Relaxed structures from a DFT study of these cases:
- solid Cd(tmeda)(C8H4F3O2S)2 (C8H4F3O2S has SMILES O=C(C=C([O-])C(F)(F)F)c1cccs1); molecular crystal
- gaseous Cd(tmeda)(C8H4F3O2S)2 (C8H4F3O2S has SMILES O=C(C=C([O-])C(F)(F)F)c1cccs1)

They can include metastable forms, forms that only their symmetry keeps from distorting, and reference structures, such as a clean host or a free molecule. Many lattices were held, and may come from another functional.

The crystal (CdC22H24N2S2O4F6), relaxed in rev-vdW-DF2 with the lattice free:
{"group": "P2_1/c", "cell": {"a": 17.433, "b": 8.103, "c": 18.528, "beta": 91.94}, "sites": [["C", "4e", 0.0131, 0.7157, 0.0261], ["C", "4e", 0.0525, 0.5662, 0.1385], ["C", "4e", 0.0527, 0.1557, 0.0798], ["C", "4e", 0.0659, 0.1948, 0.4743], ["C", "4e", 0.0689, 0.102, 0.751], ["C", "4e", 0.0736, 0.6575, 0.0762], ["C", "4e", 0.1031, 0.0145, 0.6857], ["C", "4e", 0.1036, 0.2317, 0.0349], ["C", "4e", 0.185, 0.621, 0.7216], ["C", "4e", 0.2791, 0.6468, 0.4766], ["C", "4e", 0.2883, 0.5106, 0.5937], ["C", "4e", 0.289, 0.1793, 0.8127], ["C", "4e", 0.3036, 0.7267, 0.7735], ["C", "4e", 0.3066, 0.5307, 0.6744], ["C", "4e", 0.3369, 0.2028, 0.4291], ["C", "4e", 0.3388, 0.1239, 0.5001], ["C", "4e", 0.3666, 0.1519, 0.8248], ["C", "4e", 0.3938, 0.2188, 0.8912], ["C", "4e", 0.3956, 0.6699, 0.5496], ["C", "4e", 0.4086, 0.1308, 0.5426], ["C", "4e", 0.4176, 0.0794, 0.614], ["C", "4e", 0.4947, 0.1267, 0.6524], ["Cd", "4e", 0.2568, 0.6161, 0.115], ["F", "4e", 0.0092, 0.6072, 0.7494], ["F", "4e", 0.0925, 0.0246, 0.8139], ["F", "4e", 0.0943, 0.2381, 0.2567], ["F", "4e", 0.4457, 0.6426, 0.8935], ["F", "4e", 0.4833, 0.5145, 0.7965], ["F", "4e", 0.488, 0.2241, 0.1868], ["H", "4e", 0.0084, 0.0548, 0.3513], ["H", "4e", 0.0651, 0.0919, 0.1305], ["H", "4e", 0.0957, 0.1262, 0.4331], ["H", "4e", 0.154, 0.5861, 0.6713], ["H", "4e", 0.155, 0.7259, 0.7454], ["H", "4e", 0.1654, 0.2398, 0.0456], ["H", "4e", 0.1846, 0.516, 0.7598], ["H", "4e", 0.2165, 0.6336, 0.4781], ["H", "4e", 0.2261, 0.0055, 0.0838], ["H", "4e", 0.2526, 0.1397, 0.7668], ["H", "4e", 0.2705, 0.6719, 0.2967], ["H", "4e", 0.2923, 0.7378, 0.9483], ["H", "4e", 0.2931, 0.0863, 0.2023], ["H", "4e", 0.3037, 0.5416, 0.447], ["H", "4e", 0.3088, 0.6254, 0.8136], ["H", "4e", 0.3171, 0.1026, 0.0746], ["H", "4e", 0.3611, 0.7272, 0.2616], ["H", "4e", 0.3684, 0.5523, 0.6843], ["H", "4e", 0.4017, 0.0852, 0.7869], ["H", "4e", 0.4104, 0.7213, 0.0174], ["H", "4e", 0.4203, 0.6863, 0.6045], ["H", "4e", 0.4213, 0.5585, 0.525], ["H", "4e", 0.4533, 0.2102, 0.9108], ["H", "4e", 0.4578, 0.1895, 0.5186], ["N", "4e", 0.2643, 0.6698, 0.7064], ["N", "4e", 0.3117, 0.6554, 0.5512], ["O", "4e", 0.1425, 0.6935, 0.0606], ["O", "4e", 0.1763, 0.0291, 0.6858], ["O", "4e", 0.2761, 0.0596, 0.5204], ["O", "4e", 0.3712, 0.0064, 0.655], ["S", "4e", 0.0404, 0.6746, 0.451], ["S", "4e", 0.2496, 0.2137, 0.3819]]}

A free molecule (22 C, 1 Cd, 6 F, 24 H, 2 N, 4 O and 2 S atoms), relaxed in rev-vdW-DF2:
61
pbc="F F F"
H 0.604 4.729 5.145
H -1.62 -4.408 5.215
H 3.238 4.46 5.133
H -2.327 -6.341 3.55
H 4.025 2.844 3.214
H -2.001 -5.61 1.045
H 4.031 1.51 1.485
H -1.531 -4.452 -0.739
H 0.963 3.514 -2.75
H 1.996 2.412 -1.778
H 0.565 3.152 -1.032
H 0.204 0.064 -3.873
H 1.803 0.664 -3.363
H 0.779 1.68 -4.437
H -3.086 -0.974 -0.475
H -2.797 -0.34 -2.107
H -4.103 0.373 -1.093
H -3.486 1.663 0.934
H -1.734 1.882 1.308
H -2.477 0.27 1.46
H -1.316 2.844 -3.236
H -1.694 1.107 -3.211
H -3.039 2.504 -1.571
H -1.533 2.891 -0.706
F 4.887 -1.364 -0.607
F 5.676 0.487 0.266
F 4.921 0.484 -1.797
F -0.21 -3.635 -4.032
F -2.279 -2.91 -3.875
F -1.717 -4.842 -2.992
O 0.723 1.431 1.037
O -0.527 -1.686 0.844
O 2.382 -0.226 -0.83
O -0.498 -1.62 -2.156
S 0.418 3.214 3.237
S -1.034 -2.965 3.334
C 1.192 4.123 4.46
C -1.588 -4.373 4.129
C 2.562 3.968 4.435
C -1.95 -5.366 3.243
C 2.982 3.099 3.401
C -1.773 -4.971 1.898
C 3.116 1.185 0.996
C -1.157 -3.432 -0.691
C 1.887 1.686 1.504
C -0.954 -2.867 0.6
C 1.928 2.601 2.652
C -1.279 -3.681 1.777
C 3.259 0.323 -0.091
C -0.932 -2.791 -1.907
C 4.697 -0.019 -0.543
C -1.283 -3.563 -3.197
C 0.962 2.731 -1.965
C 0.77 0.962 -3.592
C -3.081 -0.06 -1.085
C -2.479 1.202 0.876
C -1.243 1.921 -2.623
C -2.024 2.124 -1.325
N 0.169 1.566 -2.389
N -2.115 0.894 -0.517
Cd 0.131 -0.069 -0.593

A free molecule (22 C, 1 Cd, 6 F, 24 H, 2 N, 4 O and 2 S atoms), relaxed in rev-vdW-DF2:
61
pbc="F F F"
H -2.657 -3.118 5.74
H -5.988 3.728 -0.724
H -3.29 -5.27 4.334
H -4.956 5.291 -2.595
H -2.525 -5.034 1.828
H -2.475 4.612 -3.143
H -1.694 -4.242 -0.035
H -0.532 3.623 -3.111
H 3.476 -2.634 1.161
H 1.967 -2.957 0.241
H 1.878 -2.091 1.789
H 3.431 -0.239 -1.66
H 2.832 -1.917 -1.71
H 4.391 -1.559 -0.888
H 0.698 3.166 0.471
H 2.349 2.589 0.169
H 1.944 3.342 1.753
H 0.428 2.158 3.304
H -0.214 0.545 2.811
H -0.76 2.013 1.962
H 4.171 -0.33 1.478
H 3.603 0.878 0.302
H 2.913 1.328 2.708
H 1.932 -0.155 2.674
F -1.362 -3.381 -3.555
F -1.477 -5.067 -2.157
F 0.479 -4.366 -2.866
F 2.592 2.054 -4.276
F 2.969 3.529 -2.69
F 1.458 3.931 -4.234
O -0.608 -1.346 1.224
O -1.288 1.358 -0.774
O 0.007 -1.885 -1.663
O 1.485 1.263 -1.904
S -1.66 -2.09 3.76
S -3.897 2.475 -0.579
C -2.458 -3.286 4.685
C -4.984 3.67 -1.136
C -2.778 -4.396 3.931
C -4.426 4.472 -2.111
C -2.366 -4.266 2.585
C -3.092 4.105 -2.403
C -1.191 -3.28 -0.085
C -0.32 2.777 -2.462
C -1.144 -2.502 1.104
C -1.366 2.325 -1.608
C -1.737 -3.059 2.327
C -2.653 3.028 -1.647
C -0.635 -2.926 -1.315
C 0.964 2.244 -2.527
C -0.761 -3.945 -2.472
C 1.984 2.946 -3.449
C 2.481 -2.228 0.882
C 3.37 -1.18 -1.097
C 1.572 2.689 0.937
C 0.101 1.531 2.449
C 3.266 0.078 0.98
C 2.331 0.655 2.043
N 2.621 -0.958 0.153
N 1.181 1.371 1.462
Cd 0.423 -0.065 -0.372
